HSE06 predicts that CuAgGa₂Br₈ [C2, #5] has a theoretical band gap of 3.45 eV.
r2SCAN gives ordered Cs₀.₇₅Rb₁.₂₅Te [Pm, #6] a theoretical band gap of 2.18 eV.
r2SCAN-L gives Zr₂RuPd [Fm3̄m, #225] a theoretical band gap of 0.00 eV.
mBEEF gives Y₃PdCu₂ [P4/mmm, #123] a theoretical band gap of 0.00 eV.
LDA predicts that Mo₂Al₃ [P4/m, #83] has a theoretical band gap of 0.00 eV.
r2SCAN gives ordered In₀.₅Al₀.₅P₀.₂₅Sb₀.₇₅ [R3m, #160] (-1% biaxial strain in the (0001) plane) a theoretical band gap of 0.00 eV.
r2SCAN gives K₃ScCl₆ [R3̄, #148] (+2.4% uniaxial strain along [0001], other dimensions held) a theoretical band gap of 4.65 eV.
HSE06 gives ordered Sn₀.₅Si₀.₅O₂ [I4̄, #82] a theoretical band gap of 5.23 eV.